Formula, Case, Theory, Smallest Wiberg index between cerium and a coordinated carboxyl oxygen, Largest cerium–carboxyl oxygen Wiberg bond order, Lowest Ce–OH2 Wiberg bond index, Highest WBI among the Ce–H2O bonds
aqueous [Ce(C3H2O4)2(H2O)4]⁻ ion, "square antiprismatic, doublet, ligand bound by 4 carboxyl O; ligand, in any protonation state: malonate", ωB97M-V/SMD//B3LYP-D4 with no outer waters, 0.40, 0.45, 0.21, 0.27